{"compound": "hexagonal La₂O₃", "system": "F–vacancy defect pair (FO–VO), charge -3, spin 1, on the O site with 6 La at a mean 2.73 Å and the O site with 4 La at a mean 2.39 Å, about C1 symmetry, nucleus: La with 6 O at 2.31 to 2.72 Å and 1 F at 2.95 Å, 3.83 Å from the atom with the most spin", "method": "HSE06 hybrid DFT", "remark": "hardly checked against measurements for such a metal; the ground state is unsure; the orbital term is left out, and may be large; the isotropic part lacks core polarization", "isotropic HFCC for lanthanum-139 [MHz]": 115, "lanthanum-139 axial hyperfine parameter b (with A∥ = a + 2b) [MHz]": 12.5}